Computed values

DFT-PBEsol predicts that Al3 In1 Mg2 Se8 in #166 has an electron effective mass of 0.27 m_e.
hybrid DFT (HSE06) gives Ti2Rh4Ni2B in I4/mmm a density of states within about 0.2 eV of the Fermi energy of 0.485 states/eV per atom.
PET-OMat-S (machine-learned potential) predicts that Fe5 Ga1 in #12 (+2.4% uniaxial strain along [010]) (remark: without LO-TO splitting) has a highest optical phonon frequency at Γ of 308 cm-1.
DFT (r2SCAN) gives Eu2Co4AsP3 in Amm2 (remark: doubtful: it relaxed to a cell whose proportions differ from the given one's by over 8%) a wavenumber of the lowest-lying optical phonon at the Brillouin zone centre (negative if imaginary) of 93.45 cm-1.
DFT (r2SCAN) predicts that Li1 Na2 Nb3 O6 in #8 has a ΔH<sub>f</sub> of -2.47 eV/atom.
hybrid DFT (HSE06) predicts that S1 Se1 Zn2 in #156 (+2.25% uniaxial strain along [0001]) has a calculated E<sub>g</sub> (direct) of 2.522 eV.
When unstrained Bi2 O4 Sr1 (C2/m) is measured, the density is 7.392 g/cm³ (from XRD lattice parameters). rVV10 predicts that Bi2 O4 Sr1 in #166 (+4.5% uniaxial strain along [11-20]) has a c lattice constant of 29.39 Å, a crystal density of 6.830 g/cm^3, a mean NN distance of 2.193 Å, a distance from strontium to the closest atom in its first coordination shell of 2.543 Å, a longest Sr–neighbour distance in the first coordination sphere of 2.608 Å and a strain averaged over the two transverse directions of -2.120 %.
revTPSS gives Ge1 Ir1 La1 in #109 a density of states within about 0.2 eV of the Fermi energy of 0.514 states/eV per atom.
r²SCAN+D3(BJ) predicts that Sb1 Sc1 Se3 in #11 (-1% uniaxial strain along [100]) has a unit-cell edge length a of 6.926 Å, a unit-cell edge length b of 3.893 Å, a c lattice constant of 9.671 Å, a crystal density of 5.140 g/cm^3, a mean NN distance of 2.672 Å and a distance from scandium to the closest atom in its first coordination shell of 2.699 Å.
DFT (r2SCAN) gives CsNaCdO2 in C2/m a calculated band gap of 1.64 eV.
hybrid DFT (HSE06) predicts that C6 Mo1 Nb2 Ta1 Ti2 in #5 (-1% biaxial strain in the (001) plane) has a calculated band gap of 0.00 eV.
hybrid DFT (HSE06) predicts that Bi4 Mg1 O8 in #2 has a unit-cell edge length a of 6.275 Å, a unit-cell edge length b of 6.246 Å, a c lattice constant of 6.481 Å, a crystal density of 8.269 g/cm^3, a mean NN distance of 2.135 Å and a distance from oxygen to the closest atom in its first coordination shell of 2.074 Å.
HISS+SOC gives Ge1 Nb2 Si1 Ta2 in #99 (on the lattice of Ta2Zr2GeSi) a density of states within about 0.2 eV of the Fermi energy of 0.356 states/eV per atom.
DFT-PBEsol gives Al1 Mg4 Sn1 in #123 a wavenumber of the lowest-lying optical phonon at the Brillouin zone centre (negative if imaginary) of 95.88 cm-1.
PBEsol+DMFT predicts that Co1 Fe3 Ni2 in #12 has a largest local d moment surviving at long times in the paramagnet of 1.966 Bohr magnetons and a maximum instantaneous local moment of a d shell of 2.445 Bohr magnetons.
vdW-DF3-opt2 predicts that Ag1 As1 Sc2 Se2 in #119 (+2% uniaxial strain along [100]) has a calculated E<sub>g</sub> (direct) of 1.416 eV.
DD-r²SCANH predicts that Ge1 O4 Sn1 in #9 has a calculated E<sub>g</sub> (direct) of 6.751 eV.
PBE0 predicts that Cs2Cd2SnTe4 in C2/m has a calculated E<sub>g</sub> (direct) of 2.496 eV.
DFT (r2SCAN) predicts that ScBiS3 in R3c (+1.6% uniaxial strain along [1-100], other dimensions held) has an energy relative to the unstrained structure of 1.848 meV/atom and a stress along the uniaxial loading direction (positive for tension) of 1.511 GPa.
DFT-PBEsol gives Br4 Ra1 Sr1 in #166 (+3% biaxial strain in the (0001) plane) a calculated E<sub>g</sub> (direct) of 4.285 eV.
rev-vdW-DF2 gives Mo1 Nb1 W2 in #225 a wavenumber of the lowest-lying optical phonon at the Brillouin zone centre (negative if imaginary) of 162.6 cm-1.
DFT-PBEsol predicts that Lu1 Pt1 Si1 in #62 has a ΔH<sub>f</sub> of -1.23 eV/atom.
Stillinger-Weber (force field) predicts that Hg5 Se1 Te4 in #160 (remark: without LO-TO splitting) has a highest optical phonon frequency at Γ of 202 cm-1.
PBEsol+DMFT gives La2NiO2 in I4/mmm (on the lattice of La2NiN2) a largest local d moment surviving at long times in the paramagnet of 0.090 Bohr magnetons, a maximum instantaneous local moment of a d shell of 0.933 Bohr magnetons and a quasiparticle mass renormalization of 1.080.